Calculated properties

We ran r2SCAN+SOC + Boltzmann transport with a constant mean free path on La1 P2 Rh2 in P4/nmm, no. 129 (after r2SCAN structural relaxation) (remark: the same calculation in r2SCAN missed its lab check; so anisotropic that a polycrystal's value can lie far from the mean) and found that its nH(295 K) from the magnitude of the mean Hall coefficient is 1.21 ×10²² cm⁻³ and its Hall mobility at 295 K normalized to a 1 nm mean free path is 2.65 cm² V⁻¹ s⁻¹.